Calculated properties

formula	case	functional	remark	result
free-standing α-Ga2O3(10-10) slab (corundum, R-3c) with 3 cation layers	clean slab, indexed to a 5.0 × 5.0 × 13.4 Å bulk cell	PBEsol on r2SCAN+rVV10 geometries	not checked against measurements; the film left that phase as it relaxed, and what it became depends on the search	excess energy per surface area (mean of both faces, relative to the crystal) 1.238 J/m²; energy relative to the bulk β (C2/m) phase 888.5 meV per cation; magnitude of the difference between its faces' vacuum levels 0.60 eV
Si (Fd-3m) doped with 0.781 at.% substitutional Se (3.9×10²⁰ cm⁻³)	neutral dopants in a periodic supercell, undoped r2SCAN lattice parameters, without SOC	TASK on r2SCAN geometries	not checked against measurements; its carriers are neither clearly free nor bound	calculated mean energy of the impurity band in the gap (above the valence band edge) 0.89 eV; calculated bottom of the impurity band in the gap (above the valence band edge) 0.56 eV; calculated top of the impurity band in the gap (above the valence band edge) 1.00 eV; filling of the impurity band in the gap 97 %; share on Se of the impurity band in the gap 13 %; share on Se's neighbors of the impurity band in the gap 35 %
non-crystalline Ga-Zn oxide of metal composition Ga:Zn = 2:1	Zn atom (bonded to 4 O; 3.13 Å from the defect) at interstitial H (charge -1; as H on metal; nearest metals Zn at 1.6 Å, Zn at 1.7 Å, Zn at 2.8 Å, Ga at 3.0 Å and Zn at 3.1 Å)	HSE06 on r2SCAN geometries	such values missed their lab check; a learned potential made the glass; usually not the lowest form at this charge	quadrupole coupling C_Q of ⁶⁷Zn 23.2 MHz
amorphous InGa3Zn2O8 capped with amorphous HfO2	O atom (bonded to 1 H at 0.97 Å and 2 Ga at 1.91 to 1.98 Å; bonded to the added H; 3.5 Å into the amorphous InGa3Zn2O8 from the interface) at an O vacancy with added 2 H (charge +2; 5.9 Å into the amorphous InGa3Zn2O8 from the interface) in a stack	HSE06 ΔSCF	atoms' shifts narrowly missed their lab check; one small model of the interface; includes a wider rearrangement of the stack; atoms move off their sites; the passivant doesn't stay bonded at the defect	core-level O 1s binding-energy shift (relative to the same atom without the defect) 2.26 eV
Al2O3 on cation-terminated In0.5Ga0.5As(001)	Ga dangling bond (backed by two As and one O) (charge +1; 0.8 Å into the In0.5Ga0.5As from the interface; nearest its centre are Ga at 0.0 Å, O at 1.8 Å and As at 2.4 Å) in a stack	PBEsol on HSE06 geometries	atoms' shifts narrowly missed their lab check; one small model of the interface; the alloy is an ordered stand-in	initial-state Ga 2p binding-energy shift caused by the defect (one atom 0.0 Å from the defect's centre) 1.15 eV; initial-state O 1s binding-energy shift caused by the defect (one atom 1.8 Å from the defect's centre) 0.64 eV; initial-state As 3d binding-energy shift caused by the defect (one atom 2.4 Å from the defect's centre) 0.46 eV; initial-state As 3d binding-energy shift caused by the defect (one atom 2.5 Å from the defect's centre) 0.52 eV; initial-state Al 2p binding-energy shift caused by the defect (one atom 3.3 Å from the defect's centre) 0.32 eV; initial-state In 3d binding-energy shift caused by the defect (one atom 3.5 Å from the defect's centre) 0.27 eV
GeSe2 (amorphous)	one H2 molecule, min.-energy site, 1 cell, d(center–nearest atom) = 3.15 Å in pristine glass, min. contact d(H···Se) = 3.05 Å	r2SCAN on r2SCAN+rVV10 geometries	not checked against measurements; a learned potential made the glass	solution energy (from the free gas, negative if bound) -0.02 eV
hexagonal La2O3(0001) hydroxylated to 10.0 OH groups/nm²	Al atom (in AlClHO; bonded to O and Cl, and to 2 O of the surface) of the adsorbed product of the step O-AlMeCl* + H2O → O-AlCl(OH)* + CH4 (earlier: AlMe2Cl monomer binds at O-H and loses Me as CH4), surface coverage 0.83 nm⁻²	HSE06 ΔSCF on r2SCAN+rVV10 geometries	not checked against measurements; one of several forms of this termination; the surface is metastable, as it has a lower form; the product may have lower forms; a little less sure, as it converged slowly	core-level Al 2p3/2 binding-energy shift (relative to Al bonded to 2 C and Cl in gaseous AlMe2Cl) -3.01 eV
clean (111) surface of iridium	band of the symmetric C-H stretch of CH3 bonded to C (one mode per cell) at the reacting site before the step Et* + H* → C2H6 (earlier: C2H6 dissociates at a bond to H), A_cell = 1.0 nm²	DFT (PBEsol)	such values missed their lab check in r2SCAN+rVV10	harmonic wavenumber 2835 cm-1